Within rev-vdW-DF2, Si-terminated MnP-type RhSi(011) slab with C in a subsurface interstitial position (b < a < c setting, C coverage 1.3 nm⁻², lowest-energy site 2.15–4.3 Å deep) (remark: a whole plane shifted sideways, so it may depend on the slab's size) is found to have a lowest of three vibrational eigenfrequencies with only the C atom free to move of 384 1/cm, a wavenumber ν̃ of the second highest of three localised carbon vibrations in a static lattice of 477 1/cm and a highest of the three vibrational frequencies of C (host atoms fixed) of 778 1/cm.